At the PBEsol + Landauer transport level, N at the Σ5 (310)[001] symmetric tilt grain boundary in bcc Mo (interstitial, 6.37 solute atoms per nm²) (remark: the same calculation in r2SCAN missed its lab check on pure metals' clean boundaries) shows a specific resistance added to the clean boundary's of 0.369 fΩ m², a specific resistance of 1.01 fΩ m², a mean electron reflection probability of 56.0 % and a Landauer conductance per area of 0.5567 ×10¹⁵ S/m².

At the r²SCAN + Landauer transport level, sulfur at the symmetric [-111] tilt boundary Σ7 (321) of fcc rhodium (substitutional solute on the Rh site, 3.7 atoms nm⁻²) (remark: this method missed its lab check on pure metals' clean boundaries; the solute changed the boundary's structure; may not be converged) shows a specific resistance added to the clean boundary's of 0.047 fΩ m², a specific resistance of 0.551 fΩ m², a mean electron reflection probability of 56.0 % and a Landauer conductance per area of 1.017 ×10¹⁵ S/m².

At the LDA + Landauer transport level, Mo at the Σ5 (310)[001] symmetric tilt grain boundary of Cu (fcc) (substitutional solute on the Cu site, 2.47 atoms nm⁻²) (remark: the same calculation in r2SCAN missed its lab check on pure metals' clean boundaries; what a magnetic solute adds depends strongly on the functional; the functionals differ on the solute's moment; may not be converged; its magnetic state is unsure) shows a specific resistance added to the clean boundary's of 0.501 fΩ m², a specific resistance of 0.649 fΩ m², a mean electron reflection probability of 42.7 % and a Landauer conductance per area of 0.6582 ×10¹⁵ S/m².

At the r²SCAN + Landauer transport level, Ta substituting for Al at the Σ3 (112)[1-10] symmetric tilt grain boundary in CsCl-type NiAl (4.98 solute atoms per nm²) (remark: this method missed its lab check on pure metals' clean boundaries; may not be converged) shows a specific resistance added to the clean boundary's of 0.795 fΩ m², a specific resistance of 1.09 fΩ m², a mean electron reflection probability of 53.2 % and a Landauer conductance per area of 0.4897 ×10¹⁵ S/m².

At the PBEsol + Landauer transport level, the hcp Ru (10-12)[1-210] symmetrical tilt grain boundary containing P (substitutional solute on the Ru site, 2.92 atoms nm⁻²) (remark: the same calculation in r2SCAN missed its lab check on pure metals' clean boundaries; may not be converged) shows a specific resistance added to the clean boundary's of 0.006 fΩ m², a specific resistance of 0.550 fΩ m², a mean electron reflection probability of 48.7 % and a Landauer conductance per area of 0.8862 ×10¹⁵ S/m².